Calculated properties

- SiO₂(101) (α-cristobalite, 4.9 single silanols/nm²), band of the skeletal bend at CH bonded to two C and Ru (mixed with the antisymmetric Ru-C stretch of CH bonded to two C and Ru; the lower in wavenumber of 2 such; 2 modes per cell) at the reacting site before the step O-Ru(C5H5)* + H2O + H2O → O-Ru(OH)* + CpH + H2O (earlier: RuCp2 binds at O-H and loses Cp as CpH), 1.6 nm² per periodic cell: GGA-PBEsol (remark: not checked against measurements; rough, from few k-points) infrared band strength per cell, summed over the two in-plane axes 1.2 km/mol